1. Hf2Si in I4/mcm, Lu substituting for Hf, 1 in 16: HISS D(E) averaged from about 0.4 eV below to about 0.4 eV above E_F 0.317 states/eV per atom
2. MgTaIr2 in P4/mmm, (110) surface, 8.5 Å film: DFT-LDA D(E) averaged from about 0.2 eV below to about 0.2 eV above E_F 0.597 states/eV per atom
3. RbBaHgBi in F-43m: GGA-PBEsol softest optical mode frequency at q = 0 (negative if unstable) 34.89 1/cm, extraordinary minus ordinary refractive index 0.000
4. titanium trialuminide in P6₃/mmc, neutral antisite titanium on the aluminum sublattice, calculated in a cell of 48 atoms: r²SCAN average nearest-neighbor outward relaxation at the defect site -0.005 angstrom, maximum host-atom displacement Δr_max 0.088 angstrom
5. TiNiAl₆ in C2: HSE volume 15 Å3/atom
6. manganese diboride in P6/mmm, silicon atom occupying a manganese lattice site, substitution level 1/8: PBEsol+DMFT (remark: not the ground state) largest lasting magnetic moment of any d shell in the paramagnetic regime 1.892 μ_B, largest instantaneous d-shell magnetic moment 2.523 μ_B
7. Ti₂Co₃Ir₂Pt in C2/m: GGA-PBEsol E_form -0.5 eV/atom
8. Zr₄SnSiGe₂ in Cm: PET-OMat-S (machine-learned potential) modulus of rigidity (Hill average) 59.06 GPa, Hill Young's modulus E_H 151.4 GPa, highest Γ-point phonon frequency of the simulation cell 321.7 1/cm, formation energy referenced to the Pmc21 phases of Zr₂SiGe and Zr₂SnGe 9.401 meV/atom, Poisson's ratio (Hill) 0.282, polycrystalline longitudinal sound velocity 5.309 km s⁻¹